DFT results

Er3Si3O10F (space group P21/c); DFT-r2SCAN; nearest neighbours (Si–O) 1.61 Å; nearest neighbours (Er–F) 2.20 Å; nearest neighbours (Er–O) 2.20 Å
Zr4Mn2In5 (space group P2/m); DFT-r2SCAN; mean Bader charge (Zr) 1.17 e; mean Bader charge (Mn) -0.86 e; mean Bader charge (In) -0.59 e
Y6InAl5 (space group Immm); DFT-r2SCAN; volume 23.9 Å³/atom
Rb2VS3 (space group Cmcm); r²SCAN with spin–orbit coupling; spin magnetisation 0.07 T